Computed values

We ran DFT-r2SCAN on GdNaOSe (I-4m2, No. 119) and found that its net moment is 0.00 μB/atom.
When LaSbTe (I4/mmm, No. 139) is calculated with r2SCAN+rVV10, the wavelength (dip in reflectance) is 590 nm and the reflectance (dip in reflectance) is 23 %.
We ran r2SCAN+rVV10 on Bi2Na3PuTe6 (C2/m, No. 12) and found that its volume is 32.4 Å³/atom.
We ran DFT-r2SCAN on CoNi4Zn5 (P4/mmm) and found that its log moment slope with log volume is 0.93 and its hydrostatic bulk modulus is 163 GPa.
We ran DFT-r2SCAN on AgAu2In2MgY3 (Amm2, No. 38) and found that its colour CIELAB (L*) is 78, its colour CIELAB (a*) is 2, its colour CIELAB (b*) is 2 and its colour CIELAB (C*) is 3.
We ran DFT-r2SCAN on LaRhRuSi2 (I-4m2, No. 119) and found that its mean Bader charge (La) is 1.59 e, its mean Bader charge (Ru) is -0.95 e, its mean Bader charge (Rh) is -1.05 e and its mean Bader charge (Si) is 0.20 e.
We ran DFT-r2SCAN on NiRuTa2 (I4/mmm, No. 139) and found that its nearest neighbours (Ta–Ni) is 2.72 Å and its nearest neighbours (Ta–Ru) is 2.72 Å.
We ran r2SCAN+rVV10 on InSnBi (F-43m) and found that its energy of formation is 0.15 eV/atom.